Computed values

monoclinic GeSi5N8 (Pm), neutral vacancy on the nitrogen sublattice (site 5 of 8), 28-atom supercell, referenced to the pure elements; PET-OMat-S (machine-learned potential); ΔEf 4.95 eV
orthorhombic magnesium zinc oxide Mg3ZnO4 (Pmm2), chlorine dopant on an oxygen site (site 3 of 4), 1-in-16 replacement; LDA (remark: doubtful: it includes the strain energy of another functional's geometry); energy of substitution 4.88 eV
Na2MnCoAs2 (P-4m2), neutral Co vacancy, 24-atom cell; PBEsol (remark: doubtful); near-Fermi-level density of states (DOS, window half-width ≈ 0.4 eV) 0.517 states/eV per atom; spin polarisation in the vicinity of the Fermi level 19.53 %; total magnetization of the cell 8.472 μ_B; largest local spin magnetic moment μ_spin 2.708 μ_B
BeZnO2 (I-42d), Al substituting for Zn, 1 in 8; PBEsol; lattice parameter a 4.255 Å; length of lattice vector c 8.008 Å; doped-site bond distance d_avg, averaged over the 4 nearest neighbours 1.828 Å; change in average atomic volume 0.708 %
rhombohedral Ti2CO (R-3m), nitrogen dopant on a carbon site, 1-in-7 replacement; PBEsol; lattice parameter a 3.000 Å; length of lattice vector c 14.99 Å; doped-site bond distance d_avg, averaged over the 6 nearest neighbours 2.072 Å; change in average atomic volume -0.458 %
orthorhombic iron niobium oxide FeNbO4 (Cmmm); MACE-MPA-0 (machine-learned potential) (remark: not the ground state); lowest Γ-point phonon frequency excluding acoustic modes (imaginary reported as negative) -105.0 cm⁻¹
orthorhombic WGeSi(001) slab (Cmcm), slab thickness = 4.6 Å; r²SCAN (remark: doubtful: it includes the strain energy of another functional's geometry); surface energy γ 2.04 J/m²
cubic Mn(001) slab (Fm-3m), slab thickness = 14.0 Å; LDA (remark: doubtful); work function 4.97 eV [expt.: Mn (I-43m): work function = 3.83 eV (average of many determinations)]
rhombohedral In2NAs(11-20) slab (R3m), slab thickness = 5.8 Å; LDA; electron affinity (EA) 4.77 eV
orthorhombic Hf3N2O3 (Cmcm); PBEsol; average volume per atom 13.8 Å³ per atom
tetragonal titanium tantalum carbide TiTaC2 (P4/mmm), neutral vacancy on the tantalum sublattice, periodic cell with 32 atoms; PBE; mean outward displacement of first-shell atoms from the defect site 0.043 Å; maximum displacement of a host atom from its unrelaxed position 0.060 Å
C40 NbSi2 (P6222); rSCAN; near-Fermi-level density of states (DOS, window half-width ≈ 0.4 eV) 0.300 states/eV per atom